Simulation summary

Q: What does DFT-r2SCAN give for Mg1 O2 Zn1 (Cmmm) ((001) plane strained biaxially by -0.75%)?
A: The volume is 12.3 Å^3/atom.